Simulation summary

formula, symmetry, theory, result
monoclinic ordered Ga0.75Al0.25As, Cm, DFT (PBE), a-axis lattice constant 15.11 Å; unit-cell edge length b 4.065 Å; lattice constant c 7.028 Å
monoclinic Be3Zn3S4Se2, Cm, DFT (PBE), lowest Γ-point phonon frequency excluding acoustic modes (imaginary reported as negative) 88.34 cm-1